Relaxed structures from a DFT study of cleavage through a sheet of Mo on Cu sites in the (100) plane of Cu (Fm-3m); 3.92 Mo per nm² or 1 per 4 primitive cells of the plane, neutral cell, cut between atomic planes 1.79 Å apart

They can include metastable forms, forms that only their symmetry keeps from distorting, and reference structures, such as a clean host or a free molecule. Many lattices were held, and may come from another functional. Learned potentials proposed many of the starting structures, and made any amorphous part.

A slab (31 Cu and 1 Mo atoms), relaxed in r2SCAN with the first 8 atoms held:
32
Lattice="5.0534 0 0 0 5.0534 0 0 0 25" pbc="T T F"
Cu 0 0 11.61
Cu 2.526 0 11.61
Cu 0 2.527 11.61
Cu 2.526 2.527 11.61
Cu 1.263 1.263 13.397
Cu 3.79 1.263 13.397
Cu 1.263 3.79 13.397
Cu 3.79 3.79 13.397
Cu 1.264 1.264 6.296
Cu 3.789 1.264 6.296
Cu 1.264 3.79 6.296
Cu 3.789 3.79 6.296
Cu 0 0 8.024
Cu 2.526 0 8.028
Cu 0 2.527 8.028
Cu 2.526 2.527 8.027
Cu 1.262 1.263 9.822
Cu 3.791 1.263 9.822
Cu 1.262 3.791 9.822
Cu 3.791 3.791 9.822
Cu 0 0 15.182
Cu 2.526 0 15.182
Cu 0 2.527 15.182
Cu 2.526 2.527 15.178
Cu 1.257 1.258 16.979
Cu 3.795 1.258 16.979
Cu 1.257 3.796 16.979
Cu 3.795 3.796 16.979
Cu 2.526 0 18.685
Cu 0 2.527 18.685
Cu 2.526 2.527 18.782
Mo 0 0 18.947

A slab (31 Cu and 1 Mo atoms, net moment 3 μB), relaxed in r2SCAN with the first 8 atoms held:
32
Lattice="5.0534 0 0 0 5.0534 0 0 0 25" pbc="T T F"
Cu 0 0 11.61
Cu 2.526 0 11.61
Cu 0 2.527 11.61
Cu 2.526 2.527 11.61
Cu 1.263 1.263 13.397
Cu 3.79 1.263 13.397
Cu 1.263 3.79 13.397
Cu 3.79 3.79 13.397
Cu 1.264 1.264 6.297
Cu 3.789 1.264 6.297
Cu 1.264 3.789 6.297
Cu 3.789 3.789 6.297
Cu 0 0 8.026
Cu 2.526 0 8.027
Cu 0 2.527 8.027
Cu 2.526 2.527 8.028
Cu 1.262 1.263 9.821
Cu 3.79 1.263 9.821
Cu 1.262 3.791 9.821
Cu 3.79 3.791 9.821
Cu 0 0 15.185
Cu 2.526 0 15.182
Cu 0 2.527 15.182
Cu 2.526 2.527 15.18
Cu 1.262 1.263 16.978
Cu 3.79 1.263 16.978
Cu 1.262 3.791 16.978
Cu 3.79 3.791 16.978
Cu 2.526 0 18.712
Cu 0 2.527 18.712
Cu 2.526 2.527 18.79
Mo 0 0 19.002

A periodic cell of the crystal with a sheet of the guest (Cu31Mo), relaxed in r2SCAN with its height free:
{"group": "P4/mmm", "cell": {"a": 5.053, "c": 14.507}, "sites": [["Cu", "1a", 0, 0, 0], ["Cu", "1c", 0.5, 0.5, 0], ["Cu", "1d", 0.5, 0.5, 0.5], ["Cu", "2e", 0, 0.5, 0.5], ["Cu", "2f", 0, 0.5, 0], ["Cu", "2g", 0, 0, 0.2484], ["Cu", "2h", 0.5, 0.5, 0.2449], ["Cu", "4i", 0, 0.5, 0.2472], ["Cu", "8r", 0.2493, 0.2493, 0.1234], ["Cu", "8r", 0.253, 0.253, 0.3712], ["Mo", "1b", 0, 0, 0.5]]}

A periodic cell of the crystal with a sheet of the guest (Cu31Mo, net moment 0.7 μB), relaxed in r2SCAN with its height free:
{"group": "P4/mmm", "cell": {"a": 5.053, "c": 14.507}, "sites": [["Cu", "1a", 0, 0, 0], ["Cu", "1c", 0.5, 0.5, 0], ["Cu", "1d", 0.5, 0.5, 0.5], ["Cu", "2e", 0, 0.5, 0.5], ["Cu", "2f", 0, 0.5, 0], ["Cu", "2g", 0, 0, 0.2484], ["Cu", "2h", 0.5, 0.5, 0.2449], ["Cu", "4i", 0, 0.5, 0.2472], ["Cu", "8r", 0.2493, 0.2493, 0.1234], ["Cu", "8r", 0.253, 0.253, 0.3712], ["Mo", "1b", 0, 0, 0.5]]}
